First-principles data

crystal & symmetry & system & method & result \\
\hline
CsCl-type RbBr & Pm-3m & electrons & HSE06 with spin–orbit coupling & absolute Seebeck coefficient S(T = 300 K) at doping level N = 1e+18 cm⁻³ -346 μV K⁻¹; absolute Seebeck coefficient S(T = 300 K) at doping level N = 1e+19 cm⁻³ -162 μV K⁻¹; absolute Seebeck coefficient S(T = 300 K) at doping level N = 1e+20 cm⁻³ -45 μV K⁻¹ \\
Li2PtH2 & Immm & electrons & HSE06 with spin–orbit coupling & absolute Seebeck coefficient S(T = 300 K) at doping level N = 1e+18 cm⁻³ 5 μV K⁻¹; absolute Seebeck coefficient S(T = 300 K) at doping level N = 1e+19 cm⁻³ 6 μV K⁻¹; absolute Seebeck coefficient S(T = 300 K) at doping level N = 1e+20 cm⁻³ 6 μV K⁻¹; absolute Seebeck coefficient S(T = 300 K) at doping level N = 1e+21 cm⁻³ 11 μV K⁻¹ \\